Computed values

Molybdenum substituting for silicon in 4H-SiC (4H polytype, charge -1, spin 3/2, on the quasi-cubic site of Si, about Cs symmetry, nucleus: Si with 4 C at 1.83 to 1.89 Å, 3.12 Å from the atom with the most spin, mean of 2 alike) was studied in r²SCAN on HSE06 geometries (remark: the isotropic part lacks core polarization), where its ²⁹Si isotropic hf coupling (A_xx + A_yy + A_zz)/3 equals -14.4 MHz and its silicon-29 dipolar hyperfine coupling constant (A∥ − A_iso)/2 equals -0.91 MHz.